According to the RPA on formation and cohesion (on r²SCAN's orbitals), NaLi2Sb (Fm-3m, #225) has a cohesive energy by the RPA of 2.36 eV per atom and a formation energy by the RPA of -0.71 eV per atom.
At the r²SCAN level, Ti6CN2 (C2/m, #12) shows a magnetic moment of 0.00 μB per atom.
According to r²SCAN, a (113)-oriented HfCuGeAs surface (P4/nmm, #129) has a surface energy of 1.36 J/m².
According to r²SCAN, Mn2FeAl3 (P4/mmm) has a density of 5.15 g/cm³, an energy above competing phases of 17 meV/atom, a cohesive energy of 3.94 eV/atom and a states at Fermi level of 0.48 per eV per atom.
According to r²SCAN, at 300 K with vibrations, CaPdBi (Pnma) has a volume at 300 K with vibrations by r2SCAN of 24.57 Å³ per atom.
At the ensemble Monte Carlo (on r²SCAN's valleys corrected by HSE06) level, ZnAl2O4 spinel (Fd-3m) (bands: hse06, direction: fastest, kelvin: 300, field: 100, length: 50) shows a maximum drift velocity of electrons of 2.49 10⁷ cm/s, a drift velocity of electrons at 100 kV/cm of 1.22 10⁷ cm/s and a mean velocity of electrons over their first 50 nm at 100 kV/cm of 1.15 10⁷ cm/s.
According to r²SCAN+rVV10, NbNiAs (Pnma, #62) has a density of 8.96 g/cm³, an energy above competing phases of -25 meV/atom, a cohesive energy of 5.52 eV/atom and a states at Fermi level of 0.15 per eV per atom.
At the r²SCAN level, HfMnAl (Amm2, #38) shows a largest atomic moment of 3.19 μB, a magnetisation of 0.24 T, a size of the spin polarisation at Fermi level of 2 % and a lead of parallel spins over the best other order of -17 meV per magnetic atom.